Computed values

unsupported 6-cation-layer ZrO<sub>2</sub> (100) slab cleaved from the antipolar Pbca phase, HF adsorbed on both surfaces at 1 per 27 Å² each, indexed to lattice parameters 10.1, 5.3 and 5.1 Å
functional: r2SCAN+rVV10
remark: not checked against measurements; the bare film is only metastable; sensitive to the arrangement of H
change in ionization potential relative to the bare film (from the bulk VBM, averaged over both surfaces): 0.55 eV

substrate-free HfO<sub>2</sub> film with a thickness of 8 cation layers, cut parallel to the (101) plane of the polar Pca21 crystal, bulk P along [001], NH-substituted surfaces (1 O replaced per 36 Å² on each)
functional: HSE06 on r2SCAN+rVV10 geometries
remark: not checked against measurements; the bare film is only metastable; it may have no barrier to the lower form; sensitive to the arrangement of H; only metastable
change in ionization potential relative to the bare film (from the bulk VBM, averaged over both surfaces): -0.54 eV

substrate-free Hf<sub>0.5</sub>Zr<sub>0.5</sub>O<sub>2</sub> film with a thickness of 4 cation layers, cut parallel to the (011) plane of the polar Pca21 crystal, polar c axis, layer-by-layer Hf/Zr ordering, OH⁻ and H⁺ adsorbed on the positive and negative faces respectively, each at 1 per 37 Å²
functional: HSE06 on r2SCAN+rVV10 geometries
remark: not checked against measurements; the bare film is only metastable; sensitive to the arrangement of H
change in ionization potential relative to the bare film (from the bulk VBM, averaged over both surfaces): 0.24 eV